Q: What does PET-OMat-S (machine-learned potential) give for B2 Mo0.5W0.5?
A: The heat of formation is -0.01 eV/atom.

Q: What does DFT (PBE) give for Sn2CSi (space group R3m)?
A: The heat of formation is 0.58 eV/atom.

Q: What does DFT (PBEsol) give for Cu4PtCo2 (space group R3m)?
A: The heat of formation is 0.09 eV/atom.

Q: What does PET-OMat-S (machine-learned potential) give for wurtzite aluminum antimonide (space group P63mc)?
A: The heat of formation is -0.14 eV/atom.
When AlSb (zincblende, F-43m) is measured, the formation enthalpy is -50.2 kJ/mol, or -0.26 eV/atom (300 K).

Task: estimate the SCAN result for SnNaN (space group P63mc) (remark: doubtful: it includes the strain energy of another functional's geometry).
Answer: heat of formation -0.15 eV/atom

Task: estimate the SevenNet-0 (machine-learned potential) result for NiCoAl2 (space group P4/mmm).
Answer: heat of formation -0.65 eV/atom

Q: What does MACE-MPA-0 (machine-learned potential) give for Zr2GeSiS8 (space group Pmmm)?
A: The heat of formation is -0.72 eV/atom.

Task: estimate the DFT-LDA result for SnHfSi2O8 (space group I-4m2) (remark: doubtful: it includes the strain energy of another functional's geometry).
Answer: heat of formation -3.00 eV/atom

Task: estimate the PET-OMat-S (machine-learned potential) result for ZrRuN2 (space group P-3m1).
Answer: heat of formation -0.46 eV/atom

Task: estimate the MACE-MPA-0 (machine-learned potential) result for ordered MgSe0.25Te0.75 (space group P4mm) (remark: doubtful: it includes the strain energy of another functional's geometry).
Answer: heat of formation -0.86 eV/atom

Task: estimate the DFT (PBE) result for Y3TlZnP4 (space group P-43m).
Answer: heat of formation -0.83 eV/atom

Q: What does PBE+U give for Ni2K2Ge2O7 (space group P-31m)?
A: The heat of formation is -1.85 eV/atom.

Task: estimate the MACE-MPA-0 (machine-learned potential) result for a 2D sheet of VZrHfSe6.
Answer: heat of formation -1.09 eV/atom

Task: estimate the PET-OMat-S+D3(BJ) (machine-learned potential) result for AlYSc2N4 (space group P4/mmm).
Answer: heat of formation -1.75 eV/atom

Q: What does SevenNet-0 (machine-learned potential) give for Ti3Nb2Cr3N8 (space group Pm)?
A: The heat of formation is -1.03 eV/atom.

Q: What does DFT-LDA give for Ru3PbO8 (space group Cmmm)?
A: The heat of formation is -1.36 eV/atom.

Task: estimate the PET-OMAD-S (machine-learned potential) result for Al2B2N3P (space group P-6m2) (remark: doubtful: it includes the strain energy of another functional's geometry).
Answer: heat of formation 1.03 eV/atom

Q: What does PET-OMat-S+D3(BJ) (machine-learned potential) give for AlGa2P3 (space group Cc)?
A: The heat of formation is -0.46 eV/atom.

Q: What does DFT (PBEsol) give for ordered Hf0.25Ti0.75O2 (space group C222) (remark: doubtful: it includes the strain energy of another functional's geometry)?
A: The heat of formation is -3.25 eV/atom.

Task: estimate the r2SCAN meta-GGA result for HfZrN2 (space group C2/m) (C2/m order).
Answer: heat of formation -2.00 eV/atom

Q: What does DFT (PBE) give for α-quartz germanium oxide?
A: The heat of formation is -1.43 eV/atom.
In the lab, it shows a formation enthalpy of -131.7 kcal/mol (quartz type).

Task: estimate the PET-OMat-S (machine-learned potential) result for ordered AlP0.5As0.5 (space group R3m).
Answer: heat of formation -0.55 eV/atom

Task: estimate the SevenNet-0 (machine-learned potential) result for ZnSn2CuO4 (space group P4mm) (remark: doubtful: it includes the strain energy of another functional's geometry).
Answer: heat of formation -1.05 eV/atom

Q: What does DFT (PBE) give for ZrHf2Ge3N8 (space group P1) (remark: doubtful: it includes the strain energy of another functional's geometry)?
A: The heat of formation is -0.72 eV/atom.